BePb3S4 (beryllium lead sulfide) (space group I-42m, tetragonal) / r2SCAN / reciprocal of the direction-averaged inverse hole effective mass: 0.481 mₑ
PbZnTe2 (lead zinc telluride) (space group R3m, rhombohedral), (0001) plane strained biaxially by +2%, remaining dimensions unchanged / r2SCAN+D3(BJ) / reciprocal of the direction-averaged inverse hole effective mass: 0.445 mₑ / E_strained − E_unstrained: 6.572 meV atom⁻¹ / mean in-plane stress (negative in compression): 1.456 GPa
C5FeS5 (space group C2/c) / MS-PBEl / reciprocal of the direction-averaged inverse hole effective mass: 2.228 mₑ
Al5As3NP (space group Imm2, orthorhombic), using the Ga5NPAs3 cell parameters / PBEsol / reciprocal of the direction-averaged inverse hole effective mass: 0.267 mₑ
Hf2SnSSe5 (space group P3m1), -2% biaxial strain in the (0001) plane / r2SCAN+rVV10 / reciprocal of the direction-averaged inverse hole effective mass: 0.278 mₑ
tetragonal O3SnSr (space group I4/mcm, tetragonal), -3% (001) biaxial strain / PBEsol (remark: doubtful) / reciprocal of the direction-averaged inverse hole effective mass: 1.687 mₑ
AtBi3O4 (space group P4/mmm, tetragonal) / r2SCAN / reciprocal of the direction-averaged inverse hole effective mass: 0.547 mₑ / median of the energy distribution of optical transitions: 5.327 eV
Mg3O8P2 (space group Cmce, orthorhombic) / PBEsol (remark: doubtful) / reciprocal of the direction-averaged inverse hole effective mass: 2.646 mₑ
C4H12Ag2N4O8Pt (space group P21/c, monoclinic), under an applied pressure of 1.5 GPa / r2SCAN+D3(BJ) (remark: doubtful) / reciprocal of the direction-averaged inverse hole effective mass: 0.921 mₑ
NaSrHgBi intermetallic (space group F-43m, cubic), (001) plane strained biaxially by -4.5%, remaining dimensions unchanged / mTASK / reciprocal of the direction-averaged inverse hole effective mass: 0.214 mₑ
C16H12N8Se2 (space group P-1), at 4.5 GPa / rVV10 (remark: doubtful) / reciprocal of the direction-averaged inverse hole effective mass: 2.504 mₑ
Al4As3GaSb2 (space group I-4m2, tetragonal) / r2SCAN / reciprocal of the direction-averaged inverse hole effective mass: 0.226 mₑ / shear modulus (VRH average): 39.78 GPa / Young's modulus E in the Hill approximation: 99.58 GPa / C11: 128.2 GPa / C12: 25.39 GPa
Cs2O3Se (space group P321, trigonal) / PBEsol (remark: doubtful) / reciprocal of the direction-averaged inverse hole effective mass: 2.551 mₑ
AlB4N5 (space group I-4, tetragonal), -1.5% [001] uniaxial strain / r2SCAN / reciprocal of the direction-averaged inverse hole effective mass: 0.613 mₑ / E_strained − E_unstrained: 2.661 meV atom⁻¹ / applied uniaxial stress (σ > 0 for tension): -8.062 GPa
Br2GeLa2 (space group P-3m1, trigonal) / LDA (remark: doubtful: the gap is so narrow that the bands may be inverted) / reciprocal of the direction-averaged inverse hole effective mass: 0.864 mₑ
C4H12Cl2PtS2 (space group P21/c, monoclinic), under an applied pressure of 1.5 GPa / LDA (remark: doubtful) / reciprocal of the direction-averaged inverse hole effective mass: 6.835 mₑ